Simulation summary

ScInTe3 (P3m1) was studied in HSE06 hybrid DFT, where its calculated VBM–CBM gap equals 0.8 eV.
cubic CsRbTeI6 (F-43m) (uniaxially strained by +4.5% along [001], zero transverse strain) was studied in HSE06 hybrid DFT, where its calculated VBM–CBM gap equals 1.8 eV.
Within rev-vdW-DF2, trigonal In2Al4N5Sb (P3m1) (under 2 GPa) is found to have a calculated VBM–CBM gap of 0.0 eV.
orthorhombic ordered W0.75Mo0.25O3 (Pmm2) (-0.8% isotropic strain within the (001) plane) was studied in HSE06@PBE, where its calculated VBM–CBM gap equals 2.0 eV.
tetragonal SrAl2TiO6 (P4/mmm) was studied in GGA-PBEsol, where its calculated VBM–CBM gap equals 0.4 eV.
orthorhombic GeSi2O6 (C222) (under 3 GPa) was studied in HSE06 hybrid DFT, where its calculated VBM–CBM gap equals 6.7 eV.
Within GW (G₀W₀@LDA), cubic cesium chloride (Pm-3m) (lattice fixed to that of CsBr) is found to have a calculated VBM–CBM gap of 7.0 eV. When unstrained CsCl (CsCl type, Pm-3m) is measured, the band gap is 8.3 eV (mostly low-temperature values).
hexagonal Cs2YAsSe (P-6m2) (-1% isotropic strain within the (0001) plane) was studied in DFT-LDA (remark: doubtful: the gap is so narrow that the bands may be crossed or inverted), where its calculated VBM–CBM gap equals 0.1 eV.